First-principles data

ε-triiron nitride by DFT (PBEsol) -> calculated band gap 0.0 eV
cubic TiTaNbCo (space group F-43m, cubic) by hybrid DFT (HSE06) -> calculated band gap 0.0 eV
HfTiCo2B6 (space group Amm2), 1 + 1 superlattice by r²SCAN+rVV10 -> calculated band gap 0.0 eV
trigonal NiPtO4 (space group P-3m1, trigonal), 1/1 SL by rVV10 -> calculated band gap 0.4 eV
wurtzite magnesium oxide by EV93 -> calculated band gap 4.1 eV; vs experiment: MgO (Fm-3m): band gap = 7.8 eV (direct)
MgAl2Se4 (space group P-42m) by WC -> calculated band gap 1.9 eV
Li2Au2SeS (space group Amm2), 1 + 1 superlattice by M05 -> calculated band gap 2.7 eV
rhombohedral Hg4SrBiAs (space group R3m, rhombohedral), 1/1 SL by hybrid DFT (HSE06) -> calculated band gap 0.0 eV